First-principles data

Calculations on rhombohedral ordered Cd₀.₅Hg₀.₅S (space group R3m, #160) with DFT (PBEsol) yield a formation energy per atom of -0.40 eV per atom.
With rSCAN, we obtain for trigonal SnSi₅ (space group P3m1, #156) (remark: doubtful: it includes the strain energy of another functional's geometry) a formation energy per atom of 0.12 eV per atom.